We ran PBEsol on HSE06 geometries on a nearest-neighbor Cd_Ga–In_Ga pair in GaN (Q = 0, S = 1/2, point group ~Cs) and found that its total spin-up minus spin-down population of the Cd atoms is 0.04 electrons, its total spin-up minus spin-down population of the Ga atoms is 0.00 electrons, its total spin-up minus spin-down population of the In atoms is 0.00 electrons and its total spin-up minus spin-down population of the N atoms is 0.95 electrons.